MgCu4Sn (F-43m) / DFT-r2SCAN / lowest optical phonon at the zone centre (negative if imaginary): 78.56 cm⁻¹
ordered Hf0.5Zr0.5S1.5Se0.5 (Pm, No. 6), +2% uniaxial strain along [001], other dimensions held / HSE06+D3 / lowest optical phonon at the zone centre (negative if imaginary): 61.22 cm⁻¹
disilicon dinitride oxide (Cmc2_1, No. 36), -1.5% uniaxial strain along [001] / DFT-PBEsol / lowest optical phonon at the zone centre (negative if imaginary): 187.9 cm⁻¹ / mean lattice thermal conductivity at 300 K: 77.69 W/(m K) / mean lattice thermal conductivity at 300 K with a single isotope of each element: 78.83 W/(m K)
SrPdZn (P-6m2, No. 187) / PET-OMat-S (machine-learned potential) / lowest optical phonon at the zone centre (negative if imaginary): 83.16 cm⁻¹
AuAlS2 (P2/c), +1.5% uniaxial strain along [001] / DFT-PBEsol / lowest optical phonon at the zone centre (negative if imaginary): 46.99 cm⁻¹
ordered ZnSe0.125Te0.875 (P3m1, No. 156), -2% biaxial strain in the (10-10) plane / DFT-PBEsol / lowest optical phonon at the zone centre (negative if imaginary): 19.64 cm⁻¹
SrScAgTe3 (Cmcm, No. 63) / DFT-r2SCAN / lowest optical phonon at the zone centre (negative if imaginary): 37.19 cm⁻¹
ZrPtGa (P63/mmc), +1.5% uniaxial strain along [11-20], other dimensions held / PET-MAD-S 1.6 (machine-learned potential) / lowest optical phonon at the zone centre (negative if imaginary): -59.22 cm⁻¹